First-principles data

rVV10 predicts that a neutral selenium vacancy defect (site 1 of 3) in triclinic TiSn3S5Se3 (P1) (24-atom cell, μi = μi(pure element)) has a defect formation energy of 0.72 eV.

r²SCAN predicts that a neutral Ag vacancy (site 3 of 3) in Ag5Cu4 (P-3m1) (36-atom cell, Cu-rich) has a defect formation energy of 0.86 eV.

r²SCAN+rVV10+SOC gives a neutral Sn interstitial in Sn5Ge5Si6 (P3m1) (48-atom cell, from the pure elements) (remark: doubtful: it includes the strain energy of another functional's geometry) a defect formation energy of 2.33 eV.

r²SCAN+D3(BJ) predicts that a neutral sulfur vacancy defect (site 1 of 4) in monoclinic Ca2GeS4 (P21) (28-atom cell, μi = μi(pure element)) has a defect formation energy of 2.25 eV.

HSE06 predicts that a neutral Ta-on-Al antisite in Ta3AlB8 (P6/mmm) (48-atom cell, from the pure elements) (remark: doubtful: it includes the strain energy of another functional's geometry) has a defect formation energy of -1.64 eV.

MACE-MPA-0 (machine-learned potential) gives neutral silicon on the magnesium site in tetragonal BaMg2AgSi (I4mm) (25-atom cell, μi = μi(pure element)) a defect formation energy of 0.50 eV.

PBEsol gives a neutral yttrium vacancy defect (next to 2 B and 4 Se) in tetragonal Y5BSe4 (I4/m) (40-atom cell, μi = μi(pure element)) a defect formation energy of 3.48 eV.

HSE06+D3(BJ) predicts that the neutral sulfur self-interstitial in trigonal In8Te4Se3S (P3m1) (48-atom cell, μi = μi(pure element)) (remark: doubtful: it includes the strain energy of another functional's geometry) has a defect formation energy of -0.56 eV.

BEEF-vdW predicts that neutral gallium on the zinc site in orthorhombic ZnGaNO (Pmc21) (32-atom cell, μi = μi(pure element)) (remark: doubtful: it includes the strain energy of another functional's geometry) has a defect formation energy of 0.54 eV.

PBEsol predicts that a neutral hydrogen interstitial in tetragonal Ba4SrAu2O8 (I4/mmm) (60-atom cell, μi = μi(pure element)) has a defect formation energy of 1.44 eV.

PBEsol gives a neutral Te vacancy (site 1 of 6) in Cd3Hg2ZnTe6 (P1) (36-atom cell, from the pure elements) a defect formation energy of 1.83 eV.

HSE06 gives the neutral sulfur self-interstitial in monoclinic dilanthanum trisulfide (C2/m) (La-rich environment, 30 atoms per supercell) (remark: doubtful: it includes the strain energy of another functional's geometry) a defect formation energy of 4.20 eV.

PET-OMAD-S (machine-learned potential) gives a neutral Te vacancy (next to 3 Mo) in SnMoTe4 (P-6m2) (24-atom cell, from the pure elements) (remark: doubtful: it includes the strain energy of another functional's geometry) a defect formation energy of 3.09 eV.

r²SCAN-L predicts that a neutral hydrogen interstitial in monoclinic CaLaN4 (C2) (24-atom cell, μi = μi(pure element)) (remark: doubtful: it includes the strain energy of another functional's geometry) has a defect formation energy of 0.61 eV.

PBEsol predicts that a neutral phosphorus vacancy defect (site 3 of 4) in monoclinic ordered AlP0.8Sb0.2 (Cm) (30-atom cell, μi = μi(pure element)) (remark: doubtful: it relaxed to a cell whose proportions differ from the given one's by over 8%) has a defect formation energy of 4.08 eV.

MACE-MPA-0 (machine-learned potential) gives a neutral nitrogen interstitial in hexagonal VRh3 (P63/mmc) (V-rich environment, 24 atoms per supercell) a defect formation energy of 0.85 eV.

PBEsol predicts that a neutral Cs vacancy in CsH (P-6m2) (36-atom cell, Cs-rich) has a defect formation energy of 2.48 eV.

AM05 gives a neutral zinc vacancy defect (next to 3 Se and 1 Te) in monoclinic Cd4Zn2Se5Te (Cm) (36-atom cell, μi = μi(pure element)) (remark: doubtful: it includes the strain energy of another functional's geometry) a defect formation energy of 2.74 eV.

PBEsol gives a neutral antimony vacancy defect (8-fold site) in tetragonal LaAgSb2 (P4/nmm) (32-atom cell, μi = μi(pure element)) a defect formation energy of 1.42 eV.

r²SCAN gives neutral tin on the gold site in trigonal AuSnSb (P3m1) (27-atom cell, μi = μi(pure element)) a defect formation energy of 0.54 eV.

PET-OMat-S+D3(BJ) (machine-learned potential) predicts that neutral osmium on the iodine site (site 4 of 5) in triclinic La6OsI10 (P-1) (34-atom cell, μi = μi(pure element)) has a defect formation energy of 5.29 eV.

optB88-vdW predicts that a neutral nitrogen interstitial in triclinic Mo2NiAl9 (P1) (36-atom cell, μi = μi(pure element)) (remark: doubtful: it includes the strain energy of another functional's geometry) has a defect formation energy of -0.35 eV.

r²SCAN predicts that a neutral Mo-on-Rh antisite (site 2 of 3) in Mo2IrRh5 (Amm2) (32-atom cell, from the pure elements) has a defect formation energy of 0.15 eV.

PBEsol predicts that neutral zirconium on the gold site in tetragonal ZrAuGa2 (P4/mmm) (32-atom cell, μi = μi(pure element)) has a defect formation energy of 0.53 eV.

PBEsol predicts that a neutral Al vacancy in AlNbO4 (P2/c) (48-atom cell, from the pure elements) has a defect formation energy of 12.49 eV.

AM05 gives neutral aluminum on the arsenic site (next to 2 Al and 2 Ga) in orthorhombic ordered Ga0.75Al0.25As (Pmm2) (32-atom cell, μi = μi(pure element)) (remark: doubtful: it includes the strain energy of another functional's geometry) a defect formation energy of 3.36 eV.

PBEsol predicts that a neutral Sc-on-Mg antisite in Mg3Sc3Rh2 (P-62m) (24-atom cell, from the pure elements) has a defect formation energy of 0.23 eV.

r²SCAN+D3(BJ)+SOC predicts that a neutral gallium vacancy defect in cubic LaScGa2 (Fm-3m) (32-atom cell, μi = μi(pure element)) (remark: doubtful: it includes the strain energy of another functional's geometry) has a defect formation energy of 1.53 eV.

r²SCAN predicts that neutral gold on the palladium site (next to 4 Au, 6 Pd and 2 Sb) in monoclinic Pd5Au2Sb (C2/m) (32-atom cell, μi = μi(pure element)) has a defect formation energy of 0.53 eV.

r²SCAN gives a neutral yttrium vacancy defect in tetragonal YCoAl5 (P4/mmm) (28-atom cell, μi = μi(pure element)) a defect formation energy of 3.03 eV.

PBEsol predicts that neutral yttrium on the rhodium site (9-fold site) in triclinic Y3Rh4In7 (P-1) (28-atom cell, μi = μi(pure element)) has a defect formation energy of 1.71 eV.

PET-OMAD-S (machine-learned potential) gives a neutral P vacancy (5-fold site) in In2PSb (P-1) (36-atom cell, from the pure elements) a defect formation energy of 0.67 eV.